Computed values

Calculations on iron(110) bonded to polar orthorhombic hafnia-type zirconia(110) with r²SCAN+rVV10 (remark: this method failed a lab check: a work of adhesion's change between two substrates) yield an ideal work of separation of 1.68 J m-2, a min(W_sep, 2γ_metal) of 1.68 J m-2 and a Young's contact angle of 114 deg. As measured, Fe on ZrO2 has a work of adhesion of 1.37 J/m² (liquid metal, in Ar + H2, sessile drop contact angle).

Calculations on a film of trigonal tin diselenide (0001) on rhombohedral RbNdS₂(10-14) with r²SCAN+rVV10 with HSE06 band edges (remark: 4f levels left out) yield a valence band offset Ev(film) − Ev(substrate) of -0.62 eV and a conduction band offset Ec(film) − Ec(substrate) of -2.43 eV.